DFT results

InGa3O6 (space group R-3), R-3 order with 12% unlike pairs
functional: DFT (PBE)
remark: doubtful: it includes the strain energy of another functional's geometry
formation energy: -1.7 eV per atom

rhombohedral NaYF₄ (space group R-3m), keeping the NaInF₄ lattice
functional: PET-MAD-S 1.6 (machine-learned potential)
bulk modulus: 74 GPa

antiperovskite Ca₃SnO (space group Pm-3m), ε_biax = +1.5% in the (001) plane, all other strains zero
functional: DFT (PBEsol)
lowest optical phonon at the zone centre (negative if imaginary): 109.4 cm⁻¹

trigonal SnCd₂ZnO₄ (space group P3m1)
functional: DFT (PBE)
remark: doubtful: it includes the strain energy of another functional's geometry
formation energy: -0.9 eV per atom

tetragonal BaCaCr₂O₆ (space group P4/mmm), -3% (001) biaxial strain
functional: DFT (PBEsol)
remark: not the ground state
density of states within about 0.2 eV of the Fermi level: 0.603 states/eV per atom
spin polarisation near the Fermi level: 72.28 %
mean in-plane stress, positive in tension: -8.090 GPa

monoclinic MnNbSi₂ (space group P2₁)
functional: DFT (r2SCAN)
density of states within about 0.2 eV of the Fermi level: 0.434 states/eV per atom
spin polarisation near the Fermi level: 11.41 %
largest spin moment on one atom: 2.450 μB

YScMn2O6 (space group P-3m1)
functional: DFT (PBE)
remark: not the ground state
largest spin moment on one atom: 3.651 μB

trigonal TiAsCl (space group P3m1), +3% (0001) biaxial strain
functional: PBE+D3(BJ)
lowest optical phonon at the zone centre (negative if imaginary): 133.7 cm⁻¹